Within one-shot HSE06 on r²SCAN+rVV10 orbitals and geometries, anatase TiO2 (101) (bulk I41/amd, free-standing slab, 4 cation layers) (under -2% biaxial strain, clean surfaces) (remark: not checked against measurements; these methods wrongly put other TiO2 phases below rutile) is found to have an energy relative to the bulk rutile (P42/mnm) phase without strain of 94.0 meV per cation and an energy of the equally strained crystal that it was cut from relative to the bulk rutile (P42/mnm) phase without strain of -67.7 meV per cation.